Computed values

With PBE+D3, we obtain for 4H-silicon carbide (initial structure: P63mc) an elastic constant C33 of 542.3 GPa, an elastic constant C44 of 160.6 GPa, a Poisson's ratio (Hill average) of 0.164, a Vickers hardness (empirical estimate) of 28.56 GPa, a longitudinal speed of sound in a polycrystal of 12.12 km/s and a transverse speed of sound in a polycrystal of 7.685 km/s. When it is measured, the C33 is 553 GPa (4H, 300 K), the C44 is 169 GPa (hexagonal (4H, 6H), single crystal, one value given for both 4H and 6H), the Poisson's ratio is 0.14 (4H), the Knoop hardness is 23.9 GPa (4-layer polytype, ceramic, 300 g load, mixed 4H/6H, powder with 0.98 wt% O, 3.12 g/cm3) and the longitudinal speed of sound is 13.5 km/s (4H). When SiC (phase not stated) is measured, the transverse speed of sound is 7600 m/s (ceramic, 1.8% porosity). With DFT-PBEsol, we obtain for table salt (Fm-3m, #225) (cell parameters taken from NaBr) a mean electronic relative permittivity of 2.425, a long-wavelength refractive index (mean over directions) of 1.557 and a birefringence (extraordinary less ordinary index) of 0.000. In the lab, unstrained NaCl (Fm-3m) shows an electronic permittivity of 2.25 (table mostly at 300 K). In the lab, unstrained NaCl (rocksalt, Fm-3m) shows a refractive index of 1.544 (white light). Calculations on spinel zirconium(IV) nitride with DFT-PBEsol yield a theoretical band gap of 0.50 eV. Experiment gives Zr3N4 (cubic Th3P4 type, I-43d) a band gap of 1.6 eV (direct; spectroscopy combined with theory, soft X-ray spectroscopy). With DFT-PBEsol, we obtain for chalcopyrite CuAlS2 (I-42d) a hole mass (harmonic mean over directions) of 0.631 m_e. In experiments on CuAlS2 (I-42d), the hole mass is 1.1 m_e (single crystal, heavy holes, topmost valence band V1, from exciton translation mass 1.0-1.3, exciton reflectivity analysis). Calculations on SrCaW2Se6 (P4/mmm, #123) with DFT-PBE (remark: doubtful) yield a density of states within about 0.2 eV of the Fermi level of 0.387 states/eV per atom. Calculations on Y2Mn2In (P4/mbm) with DFT-PBE yield a lattice constant a of 7.356 Å and a lattice constant c of 4.071 Å. Calculations on Ga8Te2Se3S3 (Cm, #8) with HSE06@PBE yield a theoretical smallest direct gap of 1.603 eV. Calculations on SbAlP2 (R3m, #160) with DFT-PBEsol yield a density of states within about 0.2 eV of the Fermi level of 0.149 states/eV per atom and a mean Fermi velocity of 4.253 10⁵ m/s.